r²SCAN ΔSCF on r²SCAN+rVV10 geometries gives a Si atom (bonded to 3 H and N, and to 3 Cu of the surface; one of 2 alike) of intact adsorbed trisilylamine on Cu(111) (clean surface) (1.14 nm⁻² coverage) (remark: not checked against measurements) a Si 2p3/2 binding energy plus the adsorbate-free surface's work function, minus the 2p3/2 binding energy of Si bonded to 3 H and N in gaseous SiH3(NSi2H6) of -1.48 eV, an initial-state part of the Si 2p3/2 shift (relative to Si bonded to 3 H and N in gaseous SiH3(NSi2H6), after adding the adsorbate-free surface's work function) of 1.63 eV and a final-state (screening) part of the Si 2p3/2 shift (relative to Si bonded to 3 H and N in gaseous SiH3(NSi2H6), after adding the adsorbate-free surface's work function) of -3.11 eV. scalar-relativistic LDA gives an isolated pair of neutral Si and Xe atoms (lowest electronic state found, relative to the separate atoms) (remark: not checked against measurements) a potential energy of interaction with the atoms 2 Å apart of 2.929 eV, a potential energy of interaction with the atoms 2.2 Å apart of 0.941 eV, a potential energy of interaction with the atoms 2.4 Å apart of 0.047 eV, a potential energy of interaction with the atoms 2.6 Å apart of -0.315 eV and a potential energy of interaction with the atoms 2.8 Å apart of -0.421 eV. ωB97X-D3(BJ) gives the gas-phase addition pathway from WOCl4 + NH3 to W(NH2)(OH)Cl4 an entropy of activation at 298 K with respect to the free reactants (singlet channel, 1 bar standard state) of -144.5 J/(mol K) and a ΔZPVE from the separated reactants to the singlet TS of -1.1 kJ mol⁻¹. HSE06 on r²SCAN geometries (VASP) gives substitutional Ga on the Si site at the (4,4) quadruple Shockley stacking fault on the (0001) plane in SiC in P63mc, no. 186 (4H polytype, Zhdanov symbol read towards the Si-terminated face, charge state q = -1) (remark: not checked against measurements; uncertain by about 0.01 eV from the potential step across the fault) a segregation energy (on the site nearest the fault plane, negative if bound, from the bulk's hexagonal site, from the side of the polar fault on which the guest's energy is lower) of 0.129 eV.